Simulation summary

Pt12AgZn3 [P4/mmm], neutral Pt vacancy (site 5 of 5), 32-atom cell
functional: r2SCAN+SOC
density of states within about 0.4 eV of the Fermi level: 0.742 states/eV per atom

Sn2IrZr6 [No. 189], Ga incorporated on the Sn sublattice, 1 out of 6
functional: PBEsol
density of states within about 0.4 eV of the Fermi level: 0.999 states/eV per atom

InCa6O8 [No. 225], neutral O vacancy (6-fold site), simulation box of 30 atoms
functional: r2SCAN
density of states within about 0.4 eV of the Fermi level: 0.008 states/eV per atom

Fe5Ge3 [No. 229]
functional: r2SCAN
density of states within about 0.4 eV of the Fermi level: 0.820 states/eV per atom
spin polarisation near the Fermi level: -51.42 %
largest spin moment on one atom: 2.814 μB
measured: Fe5Ge3 (B8_2, P63/mmc): ordered moment 2.4 μB (for Fe, 0 K, 2c site)

CuAu3La2 [No. 25], Ni incorporated on the Au sublattice (next to 3 Au), 1 out of 12
functional: HSE06
density of states within about 0.4 eV of the Fermi level: 0.565 states/eV per atom

CV2 [No. 164], Bi incorporated on the vanadium sublattice, 16.7% Bi-doped
functional: PBEsol
density of states within about 0.4 eV of the Fermi level: 0.555 states/eV per atom

Fe2GeSi [P4/mmm], Al substituting for Si, 1 in 8
functional: HSE06
density of states within about 0.4 eV of the Fermi level: 0.108 states/eV per atom

Ir2CaSrSi2 [No. 99], Co incorporated on the Ir sublattice, 1 out of 8
functional: HSE06
density of states within about 0.4 eV of the Fermi level: 0.377 states/eV per atom

Pd2Ge [No. 139], Bi incorporated on the Ge sublattice, 1 out of 8
functional: HISS
density of states within about 0.4 eV of the Fermi level: 0.261 states/eV per atom

Ga5Co [No. 140]
functional: LDA
density of states within about 0.4 eV of the Fermi level: 0.359 states/eV per atom

TiW2HfO8 [No. 44], neutral O vacancy (site 1 of 4), simulation box of 36 atoms
functional: r2SCAN
density of states within about 0.4 eV of the Fermi level: 0.339 states/eV per atom

NiAuSb [No. 216], neutral Au vacancy, simulation box of 24 atoms
functional: r2SCAN
density of states within about 0.4 eV of the Fermi level: 0.566 states/eV per atom

PtZr3N [No. 63], neutral N vacancy, simulation box of 30 atoms
functional: PBEsol
density of states within about 0.4 eV of the Fermi level: 0.621 states/eV per atom

Al2PtSr [No. 166], neutral B at an interstitial site, simulation box of 32 atoms
functional: HISS
density of states within about 0.4 eV of the Fermi level: 0.322 states/eV per atom

NbTaZr2Te8 [No. 164], Bi incorporated on the Te sublattice (site 1 of 4), 1 out of 24
functional: r2SCAN+D3(BJ)
density of states within about 0.4 eV of the Fermi level: 0.474 states/eV per atom

Pd3Bi [Pmma], Si substituting for Bi (site 2 of 2), 1 in 8
functional: r2SCAN
density of states within about 0.4 eV of the Fermi level: 0.526 states/eV per atom